Compound; Space group; Case; Functional; Remark; Result; observed
PbHgS2; R-3m; -; rev-vdW-DF2; -; calculated E_gap 0.00 eV; -
hexagonal WSbBr; P-6m2; -; rev-vdW-DF2; -; average DOS within approximately ±0.2 eV of the Fermi level 0.747 states/eV per atom; -
monoclinic Zr3NbMo2N6; Cm; -; r2SCAN; -; volume per atom 11.5 Å³ per atom; -
hexagonal GdCo3B2; P6/mmm; +3% uniaxial deformation along [0001], cell otherwise fixed; LDA (VWN); -; total magnetic moment per atom 1.15 μB/atom; unstrained GdCo3B2 (P6/mmm): saturation moment per atom 1.07 μB
rhombohedral ScTaC2; R-3m; biaxial ε∥ = -0.8%, (0001) plane; PBEsol; -; strain perpendicular to the (0001) plane 0.463 %; -
KScO2; I41/amd; -; r2SCAN0; -; calculated E_gap 5.40 eV; -
hexagonal Ge3Sn; P6_3mc; -; HSEsol; doubtful: the step to a band edge, which was taken from another method's bands, may not hold here; calculated E_gap 0.00 eV; -
VMoGeSi3; Amm2; at 4.5 GPa; r2SCAN; -; volume per atom 13.1 Å³ per atom; -
Sc2AlBi3; P-6m2; -; PBE; -; average DOS within approximately ±0.2 eV of the Fermi level 0.393 states/eV per atom; -
Li2AsCl; P-6m2; at 4 GPa; r2SCAN; -; volume per atom 16.9 Å³ per atom; -
SiGe; Pmm2; +2.4% biaxial strain in the (001) plane, other dimensions held; PET-OMat-S (machine-learned potential); -; "E_strain 12.55 meV/atom; mean in-plane stress (negative in compression) 3.663 GPa"; -
ZrSnSe4; -; two-dimensional (2D) nanosheet; WC; -; ΔEf -0.82 eV per atom; -